Simulation summary

LAK on r2SCAN geometries run on amorphous 3:2:1 indium-gallium-zinc oxide, O atom (bonded to 3 Ga; 2.40 Å from the defect) at an O vacancy with one H 2.3 Å away (charge -1; as H on metal; the missing O was bonded to 2 In and 2 Ga; the metals nearest to the vacant site are In at 1.8 Å, Ga at 2.2 Å, In at 2.4 Å, Ga at 2.4 Å and In at 2.8 Å) (remark: such values missed their lab check; a learned potential made the glass; metals trap two of the electrons, and in HSE06 such forms are almost never as stable as charge +1) finished: ¹⁷O C_Q = 5.20 MHz
DFT (r2SCAN) run on amorphous 1:4:1 indium-gallium-zinc oxide, O atom (bonded to 1 In, 2 Ga and 1 Zn; 3.23 Å from the defect) at interstitial H (charge -1; as a hydroxyl; nearest metals Ga at 2.4 Å, In at 2.7 Å, Ga at 3.0 Å, Ga at 3.3 Å and Ga at 3.4 Å) (remark: such values missed their lab check; a learned potential made the glass; metals trap two of the electrons, and in HSE06 such forms are almost never as stable as charge +1; includes a lasting rearrangement of the glass) finished: ¹⁷O C_Q = -1.46 MHz, quadrupole asymmetry parameter η = 0.54
LAK on r2SCAN geometries run on low-density amorphous InGaZnO₄ (5.53 g/cm³), O atom (bonded to 2 In and 1 Ga; to 2 In, 1 Ga and 1 Zn without the defect; 2.20 Å from the defect) at interstitial H (charge +1; as a hydroxyl; nearest metals Zn at 2.4 Å, Ga at 2.7 Å, Zn at 2.8 Å, Ga at 2.8 Å and Zn at 2.9 Å) (remark: such values missed their lab check; a learned potential made the glass; the sign means little, as η is near 1) finished: ¹⁷O C_Q = 2.98 MHz
HSE06 on r2SCAN geometries run on amorphous Ga-Zn oxide (Ga:Zn = 1:1), O atom (bonded to 1 Ga and 3 Zn at 1.87 to 2.21 Å), defect-free, quenched sample 5 (remark: such values missed their lab check; a learned potential made the glass) finished: ¹⁷O C_Q = -3.26 MHz
HSE06 on r2SCAN geometries run on a-In-Ga-O (cation ratio In:Ga = 2:1), O atom (bonded to 1 In and 2 Ga at 1.89 to 2.13 Å), defect-free, quenched sample 6 (remark: such values missed their lab check; a learned potential made the glass) finished: ¹⁷O C_Q = 4.84 MHz
HSE06 on r2SCAN geometries run on a-Ga-Zn-O (cation ratio Ga:Zn = 5:1), O atom (bonded to 2 Ga at 1.80 to 1.82 Å), defect-free, quenched sample 8 (remark: such values missed their lab check; a learned potential made the glass) finished: ¹⁷O C_Q = 5.58 MHz
DFT (r2SCAN) run on a-Ga-Zn-O (cation ratio Ga:Zn = 2:1), O atom (bonded to 2 Ga and 1 Zn at 1.84 to 1.90 Å), defect-free, quenched sample 4 (remark: such values missed their lab check; a learned potential made the glass) finished: ¹⁷O C_Q = 4.00 MHz, quadrupole asymmetry parameter η = 0.08